DFT results

Formula; Case; Theory; Remark; Energy of the crystal that it was cut from relative to the bulk monoclinic (P21/c) phase [meV per cation]
vacuum-separated Hf0.5Zr0.5O2 (110) slab containing 6 cation planes and constructed from the tetragonal structure (space group P42/nmc); orientation referred to a 3.6 Å × 3.6 Å × 5.2 Å cell, cation planes alternately Hf and Zr, 1 surface O per 26 Å² on each face replaced with 2 Cl apiece; HSE06 on r²SCAN+rVV10 geometries; not checked against measurements; 124.8
c-ZrO2 (111) slab in vacuum (Fm-3m, 2 cation layers); no adsorbates, symmetry imposed; r²SCAN on r²SCAN+rVV10 geometries; not checked against measurements; 167.6
a free-standing (001) film of 2 cation layers cut from tetragonal (P42/nmc) HfO2; indexed on a 3.6 × 3.6 × 5.2 Å cell, with 2 H2O taken up on each face per 25 Å² cell; one-shot HSE06 on r²SCAN+rVV10 orbitals and geometries; not checked against measurements; 155.5